zinc-blende InSb (space group F-43m), Mg-on-In substitution (Mg_In)
functional: r²SCAN+rVV10 with HSE06 band edges + a hydrogenic model with r²SCAN's band mass
remark: an unsure finite-size correction; spin-orbit coupling matters here, and is left out; this method missed its lab check
acceptor level (0/1-) above Ev: 0.02 eV
acceptor level (0/1-) below Ec: 0.34 eV
lab value: InSb (F-43m): defect level above the valence band = 0.0099 eV (for Mg, acceptor)

zinc-blende GeSi, Ag-on-Ge substitution (Ag_Ge)
functional: HSE06
remark: less sure for a partly filled d or f shell; a charge may not be stable
double acceptor level (1-/2-) above Ev: 0.90 eV
double acceptor level (1-/2-) below Ec: 0.20 eV

rhombohedral YOF (space group R-3m), P on F's site
functional: DD-RSH-CAM
remark: an unsure finite-size correction; the host's gap may be too wide
transition level (6+/4+) above Ev: 3.81 eV
transition level (6+/4+) below Ec: 4.71 eV

diamond cubic Si (space group Fd-3m), interstitial Zr, net spin 3 μB at charge +1 and 2 μB at charge 0
functional: HISS
remark: the spin is unsure; this method missed its lab check
donor level (1+/0) above Ev: 1.14 eV
donor level (1+/0) below Ec: 0.28 eV
lab value: Si (Fd-3m): defect level below the conduction band = 0.41 eV (single crystal, for Zr, donor, interstitial Zr, DLTS), defect level below the conduction band = 0.42 eV (single crystal, for Zr, donor, interstitial, DLTS)